DFT results

Crystal  Symmetry  Theory  Result
tetragonal Ca$_2$Ni$_3$GaGe$_4$  P$\bar{4}$m2, tetragonal  r²SCAN  D(E$_F$) 0.40 per eV per atom
monoclinic C$_6$H$_8$N$_2$O$_4$  P2$_1$/c, monoclinic  r2SCAN+rVV10 shifted to the HSE06 gap  index of refraction at 589 nm along a principal axis tilted 21° from a 1.75; refractive index along the b axis at 589 nm 1.96; index of refraction at 589 nm for light polarized 36° from the c-axis 2.66